[LDA] polar orthorhombic (Pca21) HfO2 with Zr on 50% of the cation sites, stress-free, one quasi-random Hf16Zr16O64 cell, lowest unconstrained path found for polarization reversal in 32 formula units (remark: not checked against measurements): activation barrier for ferroelectric switching = 55.8 meV per formula unit
[transition-state theory on r²SCAN+rVV10] amorphous Al2O3, reaction Al-O + NH3 → Al-NH2 + H-O of one molecule with one Al-O bond, at one 1.83 Å bond picked for a low transition state, with the attacked Al bonded to 5 O, and the leaving O to 3 Al at angles of 118° and 148° to the bond (remark: not checked against measurements; a learned potential made the glass; other bonds change too; the search is unsure in glasses with a metal; includes a lasting rearrangement of the glass; no tunnelling or back reaction): log10(r/s⁻¹) for the per-bond rate r at 400 °C and an equilibrium gas pressure of 1 bar = 1.5, log10(r/s⁻¹) for the per-bond rate r at 900 °C and an equilibrium gas pressure of 1 bar = 2.9
[LC-ωPBE-D3(BJ)/SMD//B3LYP-D4] aqueous cleavage of the Si-O bond of Si(OH)3-OSO2OH (a cluster model of SiO2 in sulfuric acid) by water (helped by H3PO4), microsolvated by 3 extra waters, 1 mol/L etchant, associative route (remark: this method missed its lab check): G(reactant complex) − G(separated reactants) at 25 °C = -32.1 kJ mol⁻¹, G_rel of the 1st TS (forming Si–O bond, 25 °C, zero at separated reactants) = 10.8 kJ mol⁻¹, Gibbs free energy change for forming the intermediate adduct from the separated reactants at 25 °C = -9.9 kJ mol⁻¹, G_rel of transition state 2 (H transfer and Si–O bond rupture, 25 °C, zero at the isolated reactants) = -8.6 kJ mol⁻¹, G(product complex) − G(separated reactants) at 25 °C = -37.4 kJ mol⁻¹
[HSE06] ordered Hf₀.₅Zr₀.₅O₂ (Pc), C at the O position (CO), polar orthorhombic phase, Hf and Zr in alternate (001) planes, charge +3, spin 1/2, on the O site with 2 Hf and 2 Zr at a mean 2.19 Å, about C1 symmetry, nucleus: Hf with 6 O at 2.03 to 2.29 Å and 1 C at 2.26 Å, 2.26 Å from the atom with the most spin: spin-up minus spin-down electron count in the atom's Voronoi cell = 0.075 electrons, s-projected spin magnetization within the atom's PAW sphere = 0.001 electrons, p-projected spin magnetization within the atom's PAW sphere = 0.006 electrons, d contribution to the site's PAW-sphere spin magnetisation = 0.065 electrons